Q: What does an optimally tuned hybrid (PBE-based, with a spin-orbit correction) give for chalcopyrite CuInS2 (I-42d)?
A: The computed smallest vertical gap minus fundamental gap at the optimally tuned hybrid level is 0.00 eV.

Q: What does an optimally tuned hybrid (PBE-based, with a spin-orbit correction) give for schiavinatoite (NbBO4)?
A: The computed smallest vertical gap minus fundamental gap at the optimally tuned hybrid level is 0.03 eV.

Task: estimate the an optimally tuned hybrid (PBE-based, with a spin-orbit correction) result for ordered MgHf0.5Ti0.5N2 (P2/m, #10).
Answer: computed smallest vertical gap minus fundamental gap at the optimally tuned hybrid level 0.00 eV

Task: estimate the an optimally tuned hybrid (PBE-based) result for MgBe12C5N2 (I-4m2, #119).
Answer: computed smallest vertical gap minus fundamental gap at the optimally tuned hybrid level 0.02 eV, tuned fraction of short-range exact exchange 25.2 % and spread of the Wannier function used for tuning 1.87 Å²

Task: estimate the an optimally tuned hybrid (PBE-based, with a spin-orbit correction) result for HfAs2O7 (C2).
Answer: computed smallest vertical gap minus fundamental gap at the optimally tuned hybrid level 0.00 eV

Task: estimate the an optimally tuned hybrid (PBE-based, with a spin-orbit correction) result for TlLu7Ge4O20 (P1, #1).
Answer: computed smallest vertical gap minus fundamental gap at the optimally tuned hybrid level 0.05 eV

Task: estimate the an optimally tuned hybrid (PBE-based, with a spin-orbit correction) result for BaGa4Se7 (Pc).
Answer: computed smallest vertical gap minus fundamental gap at the optimally tuned hybrid level 0.00 eV

Task: estimate the an optimally tuned hybrid (PBE-based, with a spin-orbit correction) result for Rb2Si4O9 (P6_3/m, #176).
Answer: computed smallest vertical gap minus fundamental gap at the optimally tuned hybrid level 0.37 eV

Task: estimate the an optimally tuned hybrid (PBE-based, with a spin-orbit correction) result for delafossite silver aluminum oxide (R-3m, #166).
Answer: computed smallest vertical gap minus fundamental gap at the optimally tuned hybrid level 1.31 eV

Q: What does an optimally tuned hybrid (PBE-based, with a spin-orbit correction) give for delafossite YCuO2 (R-3m, #166)?
A: The computed smallest vertical gap minus fundamental gap at the optimally tuned hybrid level is 0.09 eV.

Q: What does an optimally tuned hybrid (PBE-based, with a spin-orbit correction) give for ilmenite sodium bismuthate(V)?
A: The computed smallest vertical gap minus fundamental gap at the optimally tuned hybrid level is 0.09 eV.

Q: What does an optimally tuned hybrid (PBE-based, with a spin-orbit correction) give for ferroelectric LiTaO3 (R3c)?
A: The computed smallest vertical gap minus fundamental gap at the optimally tuned hybrid level is 0.02 eV.